Calculated properties

Q: What does RPBE//rev-vdW-DF2 give for the reaction Co(PF3)3* → Co(PF3)2* + PF3* on Co/Si-terminated CoSi(100) (remark: no saddle, as the path falls straight to the products)?
A: The ΔE_max of the proposed path vs. adsorbed reactant is 0.00 eV.

Task: estimate the r2SCAN+rVV10//rev-vdW-DF2 result for the reaction Ti(CH3)Br3* → TiBr3* + CH3* on Al-terminated Al3Ti(110) (remark: the same calculation in rev-vdW-DF2 missed its lab check; a stray imaginary mode, so a lower structure may lie near; may include the slab's own magnetism; no saddle was found on the path).
Answer: ΔE_max of the proposed path vs. adsorbed reactant 0.43 eV

Q: What does optB88-vdW//rev-vdW-DF2 give for the reaction Mo(CH3NCH2)* → Mo* + CH3NCH2* on Si-terminated tetragonal MoSi2(112) (remark: the same calculation in rev-vdW-DF2 missed its lab check; no saddle was found on the path)?
A: The ΔE_max of the proposed path vs. adsorbed reactant is 1.39 eV.

Q: What does RPBE//rev-vdW-DF2 give for the reaction Ta((CH3)3CN)(N(CH3)2)2N* → Ta((CH3)3CN)(N(CH3)2)2* + N* on N-terminated ε-TaN(10-11) (remark: no saddle was found on the path)?
A: The ΔE_max of the proposed path vs. adsorbed reactant is 1.00 eV.

Task: estimate the r2SCAN+rVV10//rev-vdW-DF2 result for the reaction Co(Me-amd)2* → Co(Me-amd)* + Me-amd* on Si-terminated CoSi2(111) (Me-amd: N,N'-dimethylacetamidinate) (remark: the same calculation in rev-vdW-DF2 missed its lab check; may be bound too weakly, as this method favours another spin; no saddle, as the path falls straight to the products; the top lies below the separated reactants or products).
Answer: ΔE_max of the proposed path vs. adsorbed reactant -0.01 eV and barrier along the proposed path, relative to the gas-phase reactant -4.22 eV

Task: estimate the rev-vdW-DF2 result for the reaction AlH(acac)* → Al(acac)* + H* on Mo(110) (acac: acetylacetonate) (remark: this method missed its lab check; no saddle, as the path falls straight to the products).
Answer: ΔE_max of the proposed path vs. adsorbed reactant 0.12 eV

Task: estimate the r2SCAN+rVV10//rev-vdW-DF2 result for SiHCl3* → SiCl3* + H* on Rh(111) (remark: the same calculation in rev-vdW-DF2 missed its lab check; it probably has a faster way to split; no saddle, as the path falls straight to the products; the slab's lower magnetic state isn't used).
Answer: ΔE_max of the proposed path vs. adsorbed reactant 0.15 eV and barrier along the proposed path, relative to the gas-phase reactant -0.62 eV

Task: estimate the RPBE//rev-vdW-DF2 result for cleavage of chlorine from surface-bound AlHCl, with AlH and Cl both staying adsorbed, on Al3Ta(110) terminated by aluminum (remark: no saddle was found on the path).
Answer: ΔE_max of the proposed path vs. adsorbed reactant 0.50 eV

Task: estimate the r2SCAN+rVV10//rev-vdW-DF2 result for the reaction RuO4* → RuO3* + O* on Ru(0001) precovered with 7.9 H per nm² (1.02 nm² cell) (remark: the same calculation in rev-vdW-DF2 missed its lab check on clean surfaces' barriers; an adsorbed state may be short-lived; it may split as it lands; no saddle, as the path falls straight to the products; the top lies below the separated reactants or products).
Answer: ΔE_max of the proposed path vs. adsorbed reactant -0.06 eV

Q: What does rev-vdW-DF2 give for cleavage of iodine from surface-bound SiHI2, with SiHI and I both staying adsorbed, on TaSi2(10-12) terminated by silicon (remark: this method missed its lab check; no saddle, as the path falls straight to the products)?
A: The ΔE_max of the proposed path vs. adsorbed reactant is 0.08 eV.